Computed values

When LaPdGeN (100) (P4/nmm, No. 129) (3.9 Å film) is calculated with r2SCAN+SOC, the surface energy is 0.96 J/m².
We ran r2SCAN+SOC on BaMgAu (101) (P4/nmm, No. 129) (7.9 Å film) and found that its density of states within about 0.2 eV of the Fermi level is 0.666 states/eV per atom.
When a neutral Sn vacancy in La9ScSn2 (P4/mmm) (24-atom cell, from the pure elements) is calculated with r2SCAN, the defect formation energy is 3.79 eV.
When InAl4N2P3 (11-20) (R3m, No. 160) (7.3 Å film) is calculated with LDA, the electron affinity is 4.49 eV.
Experiment gives Ag (fcc, Fm-3m) a work function of 4.26 eV. When hcp metallic silver (10-11) (P63/mmc, No. 194) (10.9 Å film) is calculated with HSE06, the work function is 4.14 eV.
When substitutional vanadium on the Al site in RuAl2 (I4/mmm, No. 139) (1 in 18) is calculated with WC (remark: doubtful: it includes the strain energy of another functional's geometry), the substitution energy is 1.50 eV.
We ran rVV10 on a nanosheet of MoNCl3 (molybdenum(VI) nitride trichloride) (P-1, No. 2) (2 layers) and found that its electron affinity is 6.15 eV.
When tetragonal double perovskite strontium zinc tungstate (100) (8.3 Å film) is calculated with HSE06, the calculated band gap is 3.85 eV.